Calculated properties

r2SCAN+rVV10 run on monoclinic AgZnGaTe₃ (silver zinc gallium telluride) (Cm, #8) finished: nearest neighbours (Ga–Te) = 2.58 Å, nearest neighbours (Zn–Te) = 2.60 Å, nearest neighbours (Ag–Te) = 2.75 Å